Computed values

We ran PBE on InGaBSb$_{3}$ (space group Cm, No. 8) (uniaxial ε_[010] = +2%, ε$_{⊥}$ = 0) and found that its mean nearest-neighbour distance is 2.527 angstrom, its minimum first-shell coordination distance d$_{min}$ of In is 2.784 angstrom and its longest In–X distance (X = first-shell neighbor) is 2.877 angstrom.

When Ca2LaRuO6 (space group R-3, no. 148) (with the lattice vectors of Ba2LaRuO6) is calculated with PBEsol, the mean nearest-neighbour distance is 2.135 angstrom and the mean bond length between the Ca site and its 9 nearest neighbours is 2.767 angstrom.

We ran PBEsol on LiH (space group P6$_{3}$/mmc, No. 194) (remark: doubtful) and found that its mean nearest-neighbour distance is 1.865 angstrom, its a-axis lattice constant is 3.230 angstrom, its c is 4.037 angstrom and its mean bond length between the Li site and its 4 nearest neighbours is 1.903 angstrom.

When MnFe$_{2}$Pd$_{2}$Ni$_{7}$ (space group Pmm2, No. 25) (uniaxial ε_[010] = +1.6%, ε$_{⊥}$ = 0) is calculated with PBE, the mean nearest-neighbour distance is 2.540 angstrom, the minimum first-shell coordination distance d$_{min}$ of Fe is 2.470 angstrom and the longest Fe–X distance (X = first-shell neighbor) is 2.636 angstrom.